Calculated properties

According to r²SCAN, Cl at the Σ11 (113)[1-10] symmetric tilt grain boundary in fcc Cu (substituting for Cu 1.2 Å from the boundary plane, one solute atom per 0.85 nm²) (remark: this method missed its lab check) has a segregation energy from a substitutional site in bulk Cu (negative if bound) of -0.51 eV.